{"formula": "Ca/W co-doped tetragonal HfO₂ (P42/nmc) with 6.25% Ca and 6.25% W on the cation sites", "case": "cell and ions relaxed to zero stress, single Hf₂₈Ca₂W₂O₆₄ SQS cell", "xc": "r2SCAN+rVV10", "remark": "not checked against measurements; the tetragonal cell is distorted, and is tetragonal only on average", "mean optical permittivity": 4.76}
{"formula": "(Sc, W) co-doped monoclinic ZrO₂ (P21/c) with 6.25% Sc and 3.12% W on the cation sites", "case": "cell and ions relaxed to zero stress, single Zr₂₉Sc₂WO₆₄ SQS cell", "xc": "DFT-LDA", "remark": "not checked against measurements", "mean optical permittivity": 5.37}
{"formula": "Al/P co-doped tetragonal HfO₂ (P42/nmc) with 3.12% Al and 3.12% P on the cation sites", "case": "cell and ions relaxed to zero stress, single Hf₃₀AlPO₆₄ SQS cell", "xc": "DFT-LDA", "remark": "not checked against measurements; the tetragonal cell is distorted, and is tetragonal only on average", "mean optical permittivity": 5.07}
{"formula": "t-Hf₀.₂₅Zr₀.₇₅O₂:La (P42/nmc) with 12.5% La on the cation sublattice and 3.12% charge-compensating V_O on the O sublattice", "case": "cell and ions relaxed to zero stress, single Zr₂₁Hf₇La₄O₆₂ SQS cell", "xc": "DFT (PBEsol)", "remark": "not checked against measurements; the tetragonal cell is distorted, and is tetragonal only on average", "mean optical permittivity": 5.36}
{"formula": "P42/nmc-phase HfO₂ whose cation sites are 6.25% Sc and whose anion sites are 3.12% H", "case": "cell and ions relaxed to zero stress, single Hf₃₀Sc₂O₆₂H₂ SQS cell", "xc": "DFT (r2SCAN)", "remark": "not checked against measurements; the cell is held, and may deform if free", "mean optical permittivity": 4.73}
{"formula": "Ca/Ta co-doped tetragonal HfO₂ (P42/nmc) with 3.12% Ca and 6.25% Ta on the cation sites", "case": "cell and ions relaxed to zero stress, single Hf₂₉Ta₂CaO₆₄ SQS cell", "xc": "DFT (r2SCAN)", "remark": "not checked against measurements; the tetragonal cell is distorted, and is tetragonal only on average", "mean optical permittivity": 4.77}
{"formula": "monoclinic (P21/c) HfO2 with Ba on 3.12% of the cation sites and Mo on 3.12% of the cation sites", "case": "stress-free, one quasi-random Hf30BaMoO64 cell", "xc": "hybrid DFT (HSE06)", "remark": "not checked against measurements", "mean optical permittivity": 4.36}
{"formula": "t-Hf₀.₂₅Zr₀.₇₅O₂:Sc (P42/nmc) with 12.5% Sc on the cation sublattice and 3.12% charge-compensating V_O on the O sublattice", "case": "cell and ions relaxed to zero stress, single Zr₂₁Hf₇Sc₄O₆₂ SQS cell", "xc": "DFT (r2SCAN)", "remark": "not checked against measurements", "mean optical permittivity": 4.93}
{"formula": "orthorhombic Pca21 ZrO₂ in which Al atoms clustered next to one another take 12.5% of the metal sites and 3.12% of the O atoms are removed to balance the charge", "case": "relaxed lattice, Zr₂₈Al₄O₆₂ simulation cell", "xc": "hybrid DFT (HSE06)", "remark": "not checked against measurements", "mean optical permittivity": 4.47}
{"formula": "tetragonal ZrO₂ (P42/nmc) with anion-sublattice substitution of 1.56% N and 1.56% Cl", "case": "relaxed lattice, Zr₃₂O₆₂NCl simulation cell", "xc": "r2SCAN+rVV10", "remark": "not checked against measurements; the tetragonal cell is distorted, and is tetragonal only on average", "mean optical permittivity": 5.13}
{"formula": "polar orthorhombic ZrO₂ (space group Pca2_1) with 6.25% of the cations replaced by Mg and 12.5% by Ta", "case": "cell and ions relaxed to zero stress, single Zr₂₆Ta₄Mg₂O₆₄ SQS cell", "xc": "r2SCAN+rVV10", "remark": "not checked against measurements", "mean optical permittivity": 5.05}
{"formula": "Ca/Mo co-doped tetragonal ZrO₂ (P42/nmc) with 6.25% Ca and 6.25% Mo on the cation sites", "case": "cell and ions relaxed to zero stress, single Zr₂₈Ca₂Mo₂O₆₄ SQS cell", "xc": "r2SCAN+rVV10", "remark": "not checked against measurements", "mean optical permittivity": 5.11}
{"formula": "6.25 cat.% Y + 3.12 cat.% Ce co-doped tetragonal HfO₂ (P42/nmc) with compensating O vacancies on 1.56% of O sites", "case": "cell and ions relaxed to zero stress, single Hf₂₉Y₂CeO₆₃ SQS cell", "xc": "DFT (PBEsol)", "remark": "not checked against measurements; the tetragonal cell is distorted, and is tetragonal only on average", "mean optical permittivity": 5.19}
{"formula": "polar orthorhombic (Pca21) Hf₀.₅Zr₀.₅O₂ with Gd on 12.5% of the cation sites and F on 6.25% of the anion sites", "case": "cell and ions relaxed to zero stress, single Hf₁₄Zr₁₄Gd₄O₆₀F₄ SQS cell", "xc": "hybrid DFT (HSE06)", "remark": "not checked against measurements", "mean optical permittivity": 4.37}
{"formula": "polar orthorhombic (Pca21) Hf₀.₅Zr₀.₅O₂ with Y on 12.5% of the cation sites and F on 6.25% of the anion sites", "case": "cell and ions relaxed to zero stress, single Hf₁₄Zr₁₄Y₄O₆₀F₄ SQS cell", "xc": "r2SCAN+rVV10", "remark": "not checked against measurements", "mean optical permittivity": 4.65}
{"formula": "polar orthorhombic (Pca21) HfO2 with La on 6.25% of the cation sites and compensating vacancies on 1.56% of the O sites, with the dopants filling adjacent cation planes in turn, normal to the polar phase's c axis", "case": "stress-free, Hf30La2O63 cell", "xc": "hybrid DFT (HSE06)", "remark": "not checked against measurements", "mean optical permittivity": 4.40}
{"formula": "tetragonal (P42/nmc) HfO2 with Ca on 3.12% of the cation sites, compensating vacancies on 1.56% of the O sites and uncompensated vacancies on 1.56% of the O sites", "case": "stress-free, one quasi-random Hf31CaO62 cell", "xc": "DFT (r2SCAN)", "remark": "not checked against measurements; the tetragonal cell is distorted, and is tetragonal only on average", "mean optical permittivity": 4.79}
{"formula": "(La, P) co-doped monoclinic Hf₀.₅Zr₀.₅O₂ (P21/c) with 3.12% La and 3.12% P on the cation sites", "case": "cell and ions relaxed to zero stress, single Hf₁₅Zr₁₅LaPO₆₄ SQS cell", "xc": "hybrid DFT (HSE06)", "remark": "not checked against measurements", "mean optical permittivity": 4.32}
{"formula": "(Ba, W) co-doped monoclinic Hf₀.₅Zr₀.₅O₂ (P21/c) with 6.25% Ba and 6.25% W on the cation sites", "case": "cell and ions relaxed to zero stress, single Hf₁₄Zr₁₄Ba₂W₂O₆₄ SQS cell", "xc": "DFT (r2SCAN)", "remark": "not checked against measurements", "mean optical permittivity": 4.72}